transition-state theory on HSE06-D3(BJ)//r²SCAN+rVV10 predicts that the etch step (*Si)2(*SiCl)GeCl + HCl(g) → (*Si)(*SiCl)GeCl2 + *SiH (HCl breaking the Ge-Si back bond; Ge in place of the reacting Si atom) on Si(100)-(2×1), with one Cl on each dimer atom (1.18 nm² cell) (remark: r2SCAN+rVV10 missed its lab check on barriers; a lower path may exist) has a log10 of the rate per vacant site in s⁻¹ for barrier crossing from the gas phase, 1 Torr and 25 °C of -23.5, a log10 of the rate per vacant site in s⁻¹ for barrier crossing from the gas phase, 1 Torr and 250 °C of -12.3, a log10 of the rate per vacant site in s⁻¹ for barrier crossing from the gas phase, 1 Torr and 600 °C of -6.1, a log10 of the rate constant (s⁻¹) from the adsorbed state at 25 °C of -17.4 and a log10 of the rate constant (s⁻¹) from the adsorbed state at 250 °C of -5.1. transition-state theory on rev-vdW-DF2//r²SCAN+rVV10 gives the etch step (*O)SiF3 + H2(g) → *OH + SiHF3(g) (H2 breaking the last Si-O back bond; once the site has reacted with 2 HF) on hydroxylated (101) face of α-cristobalite (SiO2) bearing 4.9 Q³ silanols per nm² (1.63 nm² surface cell) (remark: r2SCAN+rVV10 missed its lab check on barriers) a base-10 logarithm of the reaction rate in s⁻¹ per unoccupied site, starting from the gaseous reactant at 1 Torr and 25 °C of -35.7, a base-10 logarithm of the reaction rate in s⁻¹ per unoccupied site, starting from the gaseous reactant at 1 Torr and 250 °C of -19.5 and a base-10 logarithm of the reaction rate in s⁻¹ per unoccupied site, starting from the gaseous reactant at 1 Torr and 600 °C of -10.9. transition-state theory on ωB97M-V//r²SCAN+rVV10 with a CCSD(T) cluster correction predicts that the reaction P(SiH3)3(g) + Cl* → P(SiH3)2* + SiH3Cl(g) (exchange with a surface group; the two bonds swap partners) at a surface Ge atom on Ge(110):Cl (1.36 nm² surface cell) (remark: not checked against measurements; includes the strain of a crowded layer) has a log₁₀ of the rate of crossing the barrier from the gas, per free site, in s⁻¹, at p = 1 Torr and T = 300 °C of -19.3, a log₁₀ of the rate of crossing the barrier from the gas, per free site, in s⁻¹, at p = 1 Torr and T = 400 °C of -16.6, a log₁₀ of the rate of crossing the barrier from the gas, per free site, in s⁻¹, at p = 1 Torr and T = 500 °C of -14.5, a log10 of the rate constant in s⁻¹ from the adsorbed state at 300 °C of -11.9, a log10 of the rate constant in s⁻¹ from the adsorbed state at 400 °C of -8.8 and a log10 of the rate constant in s⁻¹ from the adsorbed state at 500 °C of -6.4. transition-state theory on rev-vdW-DF2//r²SCAN+rVV10 predicts that the etch step F2(g) → F (on a further Ge) + F (on a further Si), with the surface's Si-Ge and Ge-F parted (the first reaction of F2 near the Si-Si back bond of (*Si)SiF3; once the site has reacted with 2 F2) on Si0.5Ge0.5(100)-(2×1), with one F on each dimer atom (at a site where one Si atom starts bonded to Si at 2.34, Si at 2.36, Si at 2.38, Ge at 2.40 Å, 1.22 nm² cell) (remark: r2SCAN+rVV10 missed its lab check on barriers; another bond may react more easily; one random arrangement of the alloy; the saddle may be that of another motion) has a log10 of the rate per vacant site in s⁻¹ for barrier crossing from the gas phase, 1 Torr and 25 °C of 3.8, a log10 of the rate per vacant site in s⁻¹ for barrier crossing from the gas phase, 1 Torr and 250 °C of 3.6, a log10 of the rate per vacant site in s⁻¹ for barrier crossing from the gas phase, 1 Torr and 600 °C of 3.6 and a log10 of the rate constant (s⁻¹) from the adsorbed state at 25 °C of 11.6. transition-state theory on HSE06-D3(BJ)//r²SCAN+rVV10 predicts that the etch step (*N)2(*NH)SiF + H2O(g) → (*N)2SiF(OH)···*NH2 (H2O adding across the Si-N back bond (to *NH); biaxially strained by -2%) on β-Si3N4(0001) (NH2: 6.0 nm⁻², NH: 6.0 nm⁻²) (1.44 nm² surface cell) (remark: r2SCAN+rVV10 missed its lab check on barriers) has a base-10 logarithm of the reaction rate in s⁻¹ per unoccupied site, starting from the gaseous reactant at 1 Torr and 25 °C of -22.2, a base-10 logarithm of the reaction rate in s⁻¹ per unoccupied site, starting from the gaseous reactant at 1 Torr and 250 °C of -12.1, a base-10 logarithm of the reaction rate in s⁻¹ per unoccupied site, starting from the gaseous reactant at 1 Torr and 600 °C of -6.6, a log10 of the rate constant in s⁻¹ for reaction from the adsorbed state at 25 °C of -18.8, a log10 of the rate constant in s⁻¹ for reaction from the adsorbed state at 250 °C of -6.1 and a log10 of the rate constant in s⁻¹ for reaction from the adsorbed state at 600 °C of 0.6.